Computed values

(001)-oriented AuCu3Al2 surface (space group I4_1/amd), 17.2 Å film
functional: HSE06 hybrid DFT
work function Φ: 4.55 eV

K2TlVSe4 (space group I-42m), (100) surface, 7.8 Å film
functional: revTPSS
calculated direct band gap: 1.577 eV